Calculated properties

Task: estimate the r2SCAN result for Ca3Cu4Zn2 in C2/m.
Answer: unscreened plasma frequency 4.85 eV, r.m.s. Fermi speed 6.11 ×10⁵ m/s, electrical resistivity times electron MFP 13.8 ×10⁻¹⁶ Ω m², minimum plasma frequency 4.01 eV, maximum plasma frequency 5.63 eV and figure of merit ρλ along the optimal transport axis 10.5 ×10⁻¹⁶ Ω m²

Q: What does r2SCAN give for Fe6CoIr in Cmmm?
A: The unscreened plasma frequency is 4.88 eV, the r.m.s. Fermi speed is 5.95 ×10⁵ m/s, the electrical resistivity times electron MFP is 13.9 ×10⁻¹⁶ Ω m², the minimum plasma frequency is 4.59 eV, the maximum plasma frequency is 5.10 eV and the figure of merit ρλ along the optimal transport axis is 12.3 ×10⁻¹⁶ Ω m².

Q: What does r2SCAN give for VInSn4 in P4/mcc?
A: The unscreened plasma frequency is 2.96 eV, the r.m.s. Fermi speed is 4.40 ×10⁵ m/s, the electrical resistivity times electron MFP is 27.4 ×10⁻¹⁶ Ω m², the minimum plasma frequency is 2.82 eV, the maximum plasma frequency is 3.22 eV and the figure of merit ρλ along the optimal transport axis is 23.1 ×10⁻¹⁶ Ω m².

Task: estimate the r2SCAN result for tetragonal barium silver silicide BaAg2Si2 in P4/nmm.
Answer: unscreened plasma frequency 4.93 eV, r.m.s. Fermi speed 6.87 ×10⁵ m/s, electrical resistivity times electron MFP 14.4 ×10⁻¹⁶ Ω m², minimum plasma frequency 3.58 eV, maximum plasma frequency 5.48 eV and figure of merit ρλ along the optimal transport axis 11.7 ×10⁻¹⁶ Ω m²

Task: estimate the r2SCAN result for monoclinic NiPd2Cu6 intermetallic in C2/m.
Answer: unscreened plasma frequency 5.23 eV, r.m.s. Fermi speed 6.02 ×10⁵ m/s, electrical resistivity times electron MFP 11.9 ×10⁻¹⁶ Ω m², minimum plasma frequency 4.31 eV, maximum plasma frequency 6.03 eV and figure of merit ρλ along the optimal transport axis 9.69 ×10⁻¹⁶ Ω m²

Task: estimate the r2SCAN result for rhombohedral Y2MnAl3 intermetallic in R-3m.
Answer: unscreened plasma frequency 3.64 eV, r.m.s. Fermi speed 4.42 ×10⁵ m/s, electrical resistivity times electron MFP 17.9 ×10⁻¹⁶ Ω m², minimum plasma frequency 3.46 eV, maximum plasma frequency 3.97 eV and figure of merit ρλ along the optimal transport axis 14.8 ×10⁻¹⁶ Ω m²

Q: What does r2SCAN give for V5W2Al in I4/mmm?
A: The unscreened plasma frequency is 4.53 eV, the r.m.s. Fermi speed is 3.98 ×10⁵ m/s, the electrical resistivity times electron MFP is 10.6 ×10⁻¹⁶ Ω m², the minimum plasma frequency is 4.51 eV, the maximum plasma frequency is 4.57 eV and the figure of merit ρλ along the optimal transport axis is 10.5 ×10⁻¹⁶ Ω m².

Task: estimate the r2SCAN result for cubic MnRhPtZn intermetallic in F-43m.
Answer: unscreened plasma frequency 3.59 eV, r.m.s. Fermi speed 4.08 ×10⁵ m/s and electrical resistivity times electron MFP 19.1 ×10⁻¹⁶ Ω m²

Q: What does r²SCAN+rVV10 give for monoclinic Ag5Ge2Te7 in C2?
A: The unscreened plasma frequency is 1.73 eV, the r.m.s. Fermi speed is 2.92 ×10⁵ m/s, the electrical resistivity times electron MFP is 53.1 ×10⁻¹⁶ Ω m², the minimum plasma frequency is 1.35 eV, the maximum plasma frequency is 1.97 eV and the figure of merit ρλ along the optimal transport axis is 40.2 ×10⁻¹⁶ Ω m².

Task: estimate the r2SCAN result for orthorhombic magnesium iridium silicide MgIrSi2 in Cmcm.
Answer: unscreened plasma frequency 4.60 eV, r.m.s. Fermi speed 6.94 ×10⁵ m/s, electrical resistivity times electron MFP 17.3 ×10⁻¹⁶ Ω m², minimum plasma frequency 3.87 eV, maximum plasma frequency 5.28 eV and figure of merit ρλ along the optimal transport axis 14.1 ×10⁻¹⁶ Ω m²

Q: What does r2SCAN give for monoclinic chromium iridium selenide CrIrSe4 in P21/c?
A: The unscreened plasma frequency is 2.32 eV, the r.m.s. Fermi speed is 3.16 ×10⁵ m/s, the electrical resistivity times electron MFP is 31.4 ×10⁻¹⁶ Ω m², the minimum plasma frequency is 2.02 eV, the maximum plasma frequency is 2.62 eV and the figure of merit ρλ along the optimal transport axis is 27.4 ×10⁻¹⁶ Ω m².

Task: estimate the r²SCAN+rVV10 result for Y4BBr6 in C2/c.
Answer: unscreened plasma frequency 1.26 eV, r.m.s. Fermi speed 2.41 ×10⁵ m/s, electrical resistivity times electron MFP 79.9 ×10⁻¹⁶ Ω m², minimum plasma frequency 0.57 eV, maximum plasma frequency 1.92 eV and figure of merit ρλ along the optimal transport axis 37.1 ×10⁻¹⁶ Ω m²

Q: What does r2SCAN give for Sr2Ir3CuGe4 in P-4m2?
A: The unscreened plasma frequency is 3.89 eV, the r.m.s. Fermi speed is 4.53 ×10⁵ m/s, the electrical resistivity times electron MFP is 15.7 ×10⁻¹⁶ Ω m², the minimum plasma frequency is 2.15 eV, the maximum plasma frequency is 4.51 eV and the figure of merit ρλ along the optimal transport axis is 11.9 ×10⁻¹⁶ Ω m².

Q: What does r²SCAN+rVV10 give for orthorhombic Y5Si2Te2 in Cmce?
A: The unscreened plasma frequency is 2.05 eV, the r.m.s. Fermi speed is 2.63 ×10⁵ m/s, the electrical resistivity times electron MFP is 33.3 ×10⁻¹⁶ Ω m², the minimum plasma frequency is 1.82 eV, the maximum plasma frequency is 2.23 eV and the figure of merit ρλ along the optimal transport axis is 29.4 ×10⁻¹⁶ Ω m².

Q: What does r2SCAN give for Ba6Sr3Pd in R-3m?
A: The unscreened plasma frequency is 1.26 eV, the r.m.s. Fermi speed is 1.96 ×10⁵ m/s, the electrical resistivity times electron MFP is 71.9 ×10⁻¹⁶ Ω m², the minimum plasma frequency is 0.98 eV, the maximum plasma frequency is 1.69 eV and the figure of merit ρλ along the optimal transport axis is 44.4 ×10⁻¹⁶ Ω m².

Task: estimate the r2SCAN result for La2NiRhZn4 in Amm2.
Answer: unscreened plasma frequency 3.94 eV, r.m.s. Fermi speed 4.88 ×10⁵ m/s, electrical resistivity times electron MFP 16.5 ×10⁻¹⁶ Ω m², minimum plasma frequency 3.18 eV, maximum plasma frequency 4.81 eV and figure of merit ρλ along the optimal transport axis 11.1 ×10⁻¹⁶ Ω m²

Q: What does r²SCAN+rVV10 give for monoclinic La4BiAs2P in P2/m?
A: The unscreened plasma frequency is 0.61 eV, the r.m.s. Fermi speed is 3.16 ×10⁵ m/s, the electrical resistivity times electron MFP is 452 ×10⁻¹⁶ Ω m², the minimum plasma frequency is 0.57 eV, the maximum plasma frequency is 0.67 eV and the figure of merit ρλ along the optimal transport axis is 403 ×10⁻¹⁶ Ω m².

Q: What does r2SCAN give for YPtIn2 in Cmcm?
A: The unscreened plasma frequency is 3.83 eV, the r.m.s. Fermi speed is 5.90 ×10⁵ m/s, the electrical resistivity times electron MFP is 21.4 ×10⁻¹⁶ Ω m², the minimum plasma frequency is 2.99 eV, the maximum plasma frequency is 4.64 eV and the figure of merit ρλ along the optimal transport axis is 14.8 ×10⁻¹⁶ Ω m².

Task: estimate the r2SCAN result for orthorhombic Sr2Au6SiAs in Pmmn.
Answer: unscreened plasma frequency 3.52 eV, r.m.s. Fermi speed 5.23 ×10⁵ m/s, electrical resistivity times electron MFP 23.0 ×10⁻¹⁶ Ω m², minimum plasma frequency 2.53 eV, maximum plasma frequency 4.43 eV and figure of merit ρλ along the optimal transport axis 16.9 ×10⁻¹⁶ Ω m²

Task: estimate the r2SCAN result for tetragonal Mg3ZrPd4 intermetallic in P4/mmm.
Answer: unscreened plasma frequency 5.24 eV, r.m.s. Fermi speed 5.70 ×10⁵ m/s, electrical resistivity times electron MFP 11.7 ×10⁻¹⁶ Ω m², minimum plasma frequency 4.86 eV, maximum plasma frequency 5.41 eV and figure of merit ρλ along the optimal transport axis 10.2 ×10⁻¹⁶ Ω m²

Q: What does r2SCAN give for Sc3AgGa5 in P-62m?
A: The unscreened plasma frequency is 3.07 eV, the r.m.s. Fermi speed is 3.57 ×10⁵ m/s, the electrical resistivity times electron MFP is 20.1 ×10⁻¹⁶ Ω m², the minimum plasma frequency is 2.91 eV, the maximum plasma frequency is 3.14 eV and the figure of merit ρλ along the optimal transport axis is 19.2 ×10⁻¹⁶ Ω m².

Q: What does r2SCAN give for monoclinic Nb3VRu intermetallic in C2/m?
A: The unscreened plasma frequency is 5.02 eV, the r.m.s. Fermi speed is 5.07 ×10⁵ m/s, the electrical resistivity times electron MFP is 10.9 ×10⁻¹⁶ Ω m², the minimum plasma frequency is 4.18 eV, the maximum plasma frequency is 6.03 eV and the figure of merit ρλ along the optimal transport axis is 7.53 ×10⁻¹⁶ Ω m².

Q: What does r2SCAN give for orthorhombic In3Ga8Al3 intermetallic in Immm?
A: The unscreened plasma frequency is 6.74 eV, the r.m.s. Fermi speed is 10.1 ×10⁵ m/s, the electrical resistivity times electron MFP is 11.7 ×10⁻¹⁶ Ω m², the minimum plasma frequency is 6.09 eV, the maximum plasma frequency is 7.59 eV and the figure of merit ρλ along the optimal transport axis is 9.59 ×10⁻¹⁶ Ω m².

Q: What does r2SCAN give for Sc4Pd5Al in P4/mmm?
A: The unscreened plasma frequency is 5.30 eV, the r.m.s. Fermi speed is 5.85 ×10⁵ m/s, the electrical resistivity times electron MFP is 10.9 ×10⁻¹⁶ Ω m², the minimum plasma frequency is 3.71 eV, the maximum plasma frequency is 5.94 eV and the figure of merit ρλ along the optimal transport axis is 9.15 ×10⁻¹⁶ Ω m².

Task: estimate the r²SCAN+rVV10 result for BaAg2IrBr8 in P-1.
Answer: unscreened plasma frequency 1.14 eV, r.m.s. Fermi speed 1.55 ×10⁵ m/s, electrical resistivity times electron MFP 63.3 ×10⁻¹⁶ Ω m², minimum plasma frequency 0.63 eV, maximum plasma frequency 1.41 eV and figure of merit ρλ along the optimal transport axis 46.5 ×10⁻¹⁶ Ω m²

Q: What does r2SCAN give for orthorhombic magnesium nickel antimonide MgNiSb in Pnma?
A: The unscreened plasma frequency is 4.06 eV, the r.m.s. Fermi speed is 4.97 ×10⁵ m/s, the electrical resistivity times electron MFP is 15.3 ×10⁻¹⁶ Ω m², the minimum plasma frequency is 3.84 eV, the maximum plasma frequency is 4.45 eV and the figure of merit ρλ along the optimal transport axis is 12.4 ×10⁻¹⁶ Ω m².

Q: What does r2SCAN give for orthorhombic Sr3Ag3Au8 intermetallic in Immm?
A: The unscreened plasma frequency is 4.37 eV, the r.m.s. Fermi speed is 7.85 ×10⁵ m/s, the electrical resistivity times electron MFP is 21.1 ×10⁻¹⁶ Ω m², the minimum plasma frequency is 3.57 eV, the maximum plasma frequency is 5.31 eV and the figure of merit ρλ along the optimal transport axis is 14.7 ×10⁻¹⁶ Ω m².

Q: What does r2SCAN give for cubic MoAl intermetallic in Fd-3m?
A: The unscreened plasma frequency is 3.48 eV, the r.m.s. Fermi speed is 5.43 ×10⁵ m/s and the electrical resistivity times electron MFP is 23.5 ×10⁻¹⁶ Ω m².

Task: estimate the r2SCAN result for NbMn4In in F-43m.
Answer: unscreened plasma frequency 2.27 eV, r.m.s. Fermi speed 1.79 ×10⁵ m/s and electrical resistivity times electron MFP 18.8 ×10⁻¹⁶ Ω m²

Q: What does r2SCAN give for Ca3Ni2Rh2As4 in P-3m1?
A: The unscreened plasma frequency is 4.23 eV, the r.m.s. Fermi speed is 4.46 ×10⁵ m/s, the electrical resistivity times electron MFP is 14.8 ×10⁻¹⁶ Ω m², the minimum plasma frequency is 1.03 eV, the maximum plasma frequency is 5.13 eV and the figure of merit ρλ along the optimal transport axis is 10.4 ×10⁻¹⁶ Ω m².

Q: What does r2SCAN give for Ti4MoGa3 in I4/mmm?
A: The unscreened plasma frequency is 2.34 eV, the r.m.s. Fermi speed is 2.38 ×10⁵ m/s, the electrical resistivity times electron MFP is 22.5 ×10⁻¹⁶ Ω m², the minimum plasma frequency is 2.21 eV, the maximum plasma frequency is 2.40 eV and the figure of merit ρλ along the optimal transport axis is 21.2 ×10⁻¹⁶ Ω m².

Task: estimate the r²SCAN+rVV10 result for monoclinic Bi2AsSe in P2/c.
Answer: unscreened plasma frequency 4.97 eV, r.m.s. Fermi speed 7.66 ×10⁵ m/s, electrical resistivity times electron MFP 16.6 ×10⁻¹⁶ Ω m², minimum plasma frequency 4.42 eV, maximum plasma frequency 5.36 eV and figure of merit ρλ along the optimal transport axis 14.7 ×10⁻¹⁶ Ω m²